First-principles data

With r²SCAN+rVV10, we obtain for a supported Ta_6 cluster on bare TiN(100) (lowest heaped or upright form) a smallest Ta-Ta separation within the cluster of 2.58 angstrom, a min. distance to a surface nitrogen atom of 1.98 angstrom, a net Bader charge of the cluster of 1.00 e, a net Hirshfeld spin moment of the cluster of 0.5 μ_B and a metal–support adhesion energy of the whole cluster, with the free cluster held in its adsorbed shape (positive if bound) of 15.11 eV.

With r²SCAN+rVV10, we obtain for Ta_3 supported on Si(100)(2×1)-H, two H per dimer (one on each dimer atom) (lowest form found, including any reaction with the surface) (remark: it reacts with the surface, and a lower structure may well be missing) a smallest Ta-Ta separation within the cluster of 2.62 angstrom, a min. distance to a surface hydrogen atom of 1.79 angstrom, a net Bader charge of the cluster of 3.50 e, a net Hirshfeld spin moment of the cluster of 0.5 μ_B and a metal–support adhesion energy of the whole cluster, with the free cluster held in its adsorbed shape (positive if bound) of 11.06 eV.